DFT results

An O atom (bonded to 2 Ga and 2 Zn; 3.91 Å from the defect) at interstitial H (charge +1; as a hydroxyl; nearest metals Zn at 2.4 Å, Zn at 2.4 Å, Zn at 2.6 Å, Ga at 2.7 Å and Zn at 2.7 Å) in amorphous Ga-Zn oxide (Ga:Zn = 1:1) was studied in r²SCAN (remark: such values missed their lab check; a learned potential made the glass; includes a lasting rearrangement of the glass), where its ¹⁷O NMR quadrupolar coupling parameter C_Q equals -3.06 MHz and its quadrupolar asymmetry parameter η$_{Q}$ equals 0.23. Within LAK on r2SCAN geometries, an O atom (bonded to 1 In, 1 Ga and 1 Zn; 3.00 Å from the defect) at an O vacancy (charge 0; the missing O was bonded to 3 In; nearest metals In at 1.5 Å, In at 2.2 Å, In at 2.6 Å, In at 3.5 Å and Zn at 3.5 Å) in amorphous mixed oxide of indium, gallium and zinc in the atomic proportions 5:1:6 (remark: such values missed their lab check; a learned potential made the glass; includes a lasting rearrangement of the glass) is found to have a ¹⁷O NMR quadrupolar coupling parameter C_Q of 3.43 MHz.